Computed values

## MgZrZn2 [No. 225], (110) surface plane, film thickness 20.7 Å
GAM results
remark: doubtful: it includes the strain energy of another functional's geometry
surface energy γ: 1.40 J/m2